DFT results

formula  method  remark  result
Ir(111) bonded to InTaO4(−111)  r2SCAN+rVV10  -  spacing 1.92 Å
crystalline Ir3Zr gate electrode on amorphous ZrO2, with 2 O/nm² at the interface  r²SCAN  a learned potential made the glass; this method failed its lab check  effective work function 4.438 eV
SiC(110) (F-43m)/ZnF2(110) heterojunction  r2SCAN+rVV10 with HSE06 band edges  -  valence offset (film less substrate) 3.96 eV; conduction offset (film less substrate) 0.03 eV
Au(100)/tetragonal GeO2(100) contact  r2SCAN+rVV10 with HSE06 band edges  this method failed a lab check: a barrier's change between two metals on one substrate  electron barrier -0.22 eV; hole barrier 3.97 eV
CdGeAs2(100)/MgGeAs2(100) heterojunction, coincidence cell 2  r2SCAN+rVV10  not checked against measurements  valence offset (film less substrate) 0.36 eV; conduction offset (film less substrate) -0.73 eV
ferroelectric orthorhombic ZrO2(110) with an AgAlTe2(110) overlayer  r2SCAN+rVV10  -  work of separation 1.00 J/m²; shortest distance across 1.75 Å; interface dipole 1.86 eV
Bi(0001) on Zr-ended CaZrO3(010) (orthorhombic perovskite structure)  r2SCAN+rVV10  this method failed a lab check: a work of adhesion's change between two substrates  work of separation 0.42 J/m²; work of adhesion (at most twice the metal's surface energy) 0.42 J/m²; contact angle 70 degrees
AgCd2GaS4(100) with a TaC(100) overlayer  r2SCAN+rVV10  -  shortest distance across 2.15 Å; interface dipole -1.35 eV
amorphous Mg0.6Ti0.4O1.4/4H-SiC gate stack  r²SCAN  a learned potential made the glass  insulator density 3.265 g/cm³; insulator's optical permittivity 3.624
Er3Si5 on Ge(111)  r2SCAN with HSE06 band edges  4f levels left out  electron barrier 0.25 eV; hole barrier 0.41 eV
Bi2Se3(0001) with a PtSe2(0001) overlayer  r2SCAN+rVV10  -  shortest distance across 3.39 Å; interface dipole -0.19 eV
TaCr2 deposited on GaSb(110)  r2SCAN with HSE06 band edges  this method failed its lab check  electron barrier 0.37 eV; hole barrier 0.17 eV